[HISS] BaCF [C2/m], (010) surface, 10.8 Å film: calculated band gap E_g = 4.58 eV